First-principles data

compound & symmetry & method & result & measured \\
\hline
Sc4HfZn5 & P4/mmm & r2SCAN meta-GGA & volume 18.3 Å³/atom & - \\
CuNiRhSc & Pmmm, #47 & r2SCAN meta-GGA & interband ε2 (0.5 eV) 36; interband ε2 (0.75 eV) 20; interband ε2 (1 eV) 23; interband ε2 (1.25 eV) 16; interband ε2 (1.5 eV) 22; interband ε2 (2 eV) 31 & - \\
α-PbO2-type GeO2 & Pbcn & r2SCAN meta-GGA & electrons per atom (filled shells, Ge 4s) 0.6; band centre from the valence band top (filled shells, Ge 4s) -8.14 eV; electrons per atom (filled shells, Ge 4p) 1.0; band centre from the valence band top (filled shells, Ge 4p) -4.91 eV; electrons per atom (filled shells, O 2p) 5.0; band centre from the valence band top (filled shells, O 2p) -2.99 eV & - \\
Mg3MoPd12 & P4/mmm, #123 & r2SCAN meta-GGA & resistivity times mean free path along worst axis 27.3 ×10⁻¹⁶ Ω m² & - \\
AuF4K & I4/mcm, #140 & r2SCAN meta-GGA & mean Bader basin volume (K) 18.7 Å³; mean Bader basin volume (Au) 18.2 Å³; mean Bader basin volume (F) 15.7 Å³ & - \\
β-SnF2 & P212121 & r2SCAN meta-GGA & elastic constant (C11) 18.4 GPa; elastic constant (C12) 20.5 GPa; elastic constant (C13) 5.1 GPa; elastic constant (C22) 28.3 GPa; elastic constant (C23) 8.6 GPa; elastic constant (C33) 22.8 GPa & - \\
Ca2Ge3Pt4Sb & P-4m2, #115 & r2SCAN meta-GGA & colour CIELAB (L*) 79; colour CIELAB (a*) 3; colour CIELAB (b*) 10; colour CIELAB (C*) 10 & - \\
ZnSO4·H2O & C2/c & r2SCAN meta-GGA & shear modulus 28.0 GPa; Young's modulus 73.1 GPa; Poisson ratio 0.30; density 3.36 g/cm³; hydrostatic bulk modulus 56.7 GPa; universal anisotropy index 0.90 & density = 3.28 g/cm³ (288 K) \\
La6PtRh3 & P21/m, #11 & r2SCAN meta-GGA & electrons per atom (filled shells, Pt 5d) 9.0; band centre from the Fermi level (filled shells, Pt 5d) -3.38 eV & - \\
Al3FeTa2 & P63/mmc, #194 & r2SCAN meta-GGA & states at Fermi level with spin-orbit coupling 0.36 per eV per atom; cohesive energy with spin-orbit coupling 5.44 eV/atom & - \\
HfNbAl2 & P4/mmm & r2SCAN meta-GGA & volume 17.6 Å³/atom & - \\
Ag9InAl2 & P4/mmm & r2SCAN meta-GGA & elastic constant (C11) 116 GPa; elastic constant (C12) 92.9 GPa; elastic constant (C13) 99.6 GPa; elastic constant (C33) 113 GPa; elastic constant (C44) 50.1 GPa; elastic constant (C66) 48.3 GPa & - \\
RuTaVW & F-43m, #216 & r2SCAN meta-GGA & shear modulus 123 GPa; Young's modulus 320 GPa; Poisson ratio 0.30; density 14.2 g/cm³; hydrostatic bulk modulus 264 GPa; universal anisotropy index 0.32 & - \\
AuBr8Hg2K & P-1, #2 & r2SCAN+rVV10 & nearest neighbours (Au–Br) 2.45 Å; nearest neighbours (Hg–Br) 2.45 Å; nearest neighbours (K–Br) 3.12 Å & - \\
Br6InNaTh & P-31c, #163 & r2SCAN+rVV10 & computed band gap 2.98 eV & - \\
beta-W-type InNb3 & - & r2SCAN meta-GGA & interband ε2 (0.5 eV) 117; interband ε2 (0.75 eV) 47; interband ε2 (1 eV) 21; interband ε2 (1.25 eV) 31; interband ε2 (1.5 eV) 33; interband ε2 (2 eV) 25 & - \\
AgHfPdZr & P4mm, #99 & r2SCAN meta-GGA & wavelength (dip in reflectance) 580 nm; reflectance (dip in reflectance) 49 % & - \\
Ag6AlGa5 & C2/m, #12 & r2SCAN meta-GGA & nearest neighbours (Ag–Al) 2.76 Å; nearest neighbours (Ag–Ga) 2.77 Å & - \\
PSc2Zr & Cmcm, #63 & r2SCAN meta-GGA & volume 20.0 Å³/atom & - \\
grossite (Al4CaO7) & - & r2SCAN + spin-orbit coupling & valence spin splitting 0.00 meV; valence spin splitting coefficient α 0.00 eV Å; conduction spin splitting 0.00 meV; conduction spin splitting coefficient α 0.00 eV Å & - \\
Li3S6SbTb2 & C2/m, #12 & r2SCAN meta-GGA & mean electron effective mass 0.63 m_e & - \\
AuBaLaS2Se & Cmcm, #63 & r2SCAN+rVV10 & band centre from the valence band top (filled shells, Au 5d) -3.59 eV; electrons per atom (filled shells, Se 4p) 4.9; band centre from the valence band top (filled shells, Se 4p) -2.44 eV; electrons per atom (filled shells, S 3p) 4.9; band centre from the valence band top (filled shells, S 3p) -2.16 eV & - \\
Au2Ca8Rh3 & Cmmm, #65 & r2SCAN meta-GGA & elastic constant (C44) 12.2 GPa; elastic constant (C55) 29.0 GPa; elastic constant (C66) 12.0 GPa & - \\
Ba5Fe4S11 & Pmn21 & r2SCAN+rVV10 & bulk modulus 42 GPa & - \\